MgNi4Ti3 in R-3m / r²SCAN / computed bandgap: 0.00 eV
KHf4S8 in R-3m / r²SCAN / computed bandgap: 0.00 eV
MgO10V4 in P-1 / HSE / computed bandgap: 2.61 eV
SrScIO6 in P312 / an optimally tuned hybrid with spin-orbit coupling / computed bandgap: 5.61 eV
GaNbO4 (gallium niobate) in C2/m / HSE / computed bandgap: 5.22 eV
SrGa2O4 (strontium gallate) in P63 / HSE / computed bandgap: 4.69 eV; vs measured: SrGa2O4 (phase not stated): optical gap = 4.7 eV (optical absorption)
AlCdCuTe3 in Cm / DD-r²SCANH with spin-orbit coupling / computed bandgap: 1.49 eV
HfMoSi in Pnma / vdW-DF-cx / computed bandgap: 0.00 eV